formula; space group; system; functional; remark; isotropic hyperfine parameter a for ²⁷Al [MHz]; ²⁷Al dipolar hyperfine coupling b (A∥ = a_iso + 2b) [MHz]
wurtzite AlN; P63mc; Ga on Al's site next to a vacancy of N, charge +2, spin 1/2, about Cs symmetry, nucleus: Al with 4 N at 1.88 to 1.89 Å, 3.13 Å from the atom with the most spin; PBEsol on HSE06 geometries; the isotropic part lacks core polarization; 12.8; 0.49
α-Al2O3; R-3c; Ca–Ge defect pair (Ca_Al–Ge_Al), charge +2, spin 1, about C1 symmetry, nucleus: Al with 6 O at 1.80 to 2.15 Å, 5.86 Å from the atom with the most spin; PBEsol on HSE06 geometries; the isotropic part lacks core polarization; -7.08; 0.08